Within TASK, oxygen-vacancy–nitrogen complex near the interface of an amorphous HfO$_{2}$ film on amorphous In$_{2}$O$_{3}$ (d$_{int}$ = 0.0 Å (in a-HfO$_{2}$, from interface #1)) (remark: one site in one model; a metastable level in HSE06; the same calculation in HSE06 missed its lab check) is found to have a thermodynamic charge-state transition energy (+1/0) measured from the valence band top of amorphous In$_{2}$O$_{3}$ of 0.71 eV and a thermodynamic charge-state transition energy (0/-1) measured from the valence band top of amorphous In$_{2}$O$_{3}$ of 0.84 eV.